Simulation summary

Formula; Case; Functional; Remark; Zero-point vibrational energy (ZPVE) correction to the barrier height [eV]
inward diffusion of Cl at the Si-terminated tetragonal MoSi2(112) surface; 1.2 Cl atoms/nm², from its most stable site on the surface to that up to 2.15 Å deep; rev-vdW-DF2; "not checked against measurements; a lower route may have been missed; rough, as the saddle is mainly a motion of other atoms; the saddle leads to a state with a displaced host atom"; 0.01